Simulation summary

[DFT-PBEsol] intermetallic MnPd12Au3 (P4/mmm), neutral Pd-on-Au antisite (site 1 of 2), 32-atom supercell: electronic DOS in a window of about ±0.4 eV centered on the Fermi energy = 1.295 states/eV per atom, highest spin magnetic moment among all atomic sites = 3.907 μB
[DFT-HSE06] intermetallic Sc4Ru3Pd (P4/mmm), neutral missing Ru atom (site 1 of 3), 32-atom supercell: electronic DOS in a window of about ±0.4 eV centered on the Fermi energy = 0.417 states/eV per atom
[r²SCAN+D3(BJ)-ATM+SOC] intermetallic La2AgAl7 (P-4m2): electronic DOS in a window of about ±0.4 eV centered on the Fermi energy = 0.340 states/eV per atom
[DFT-PBEsol] GaB4P5 (R3m), neutral Ga self-interstitial, 40-atom supercell (remark: doubtful: the average over energy may be far from the value at the Fermi level itself, and can even change the other way): electronic DOS in a window of about ±0.4 eV centered on the Fermi energy = 0.090 states/eV per atom
[rVV10] molybdenum vanadium selenide MoVSe4 (Pmma), neutral Se-on-vanadium antisite, 24-atom supercell: electronic DOS in a window of about ±0.4 eV centered on the Fermi energy = 0.542 states/eV per atom, degree of spin polarisation around EF = 2.33 %, highest spin magnetic moment among all atomic sites = 0.521 μB
[DFT (LDA)] AuSe6Br2 (P-1), Cl substituting for Br, 1/6 substitution (remark: doubtful: the average over energy may be far from the value at the Fermi level itself, and can even change the other way): electronic DOS in a window of about ±0.4 eV centered on the Fermi energy = 0.320 states/eV per atom
[DFT-PBEsol] Ni3Au3InSn5 (P3m1): electronic DOS in a window of about ±0.4 eV centered on the Fermi energy = 0.441 states/eV per atom
[DFT-PBEsol] silver gallium tin selenide Ag2GaSnSe4 (I-4), neutral Ga-on-Sn antisite, 40-atom supercell: electronic DOS in a window of about ±0.4 eV centered on the Fermi energy = 0.251 states/eV per atom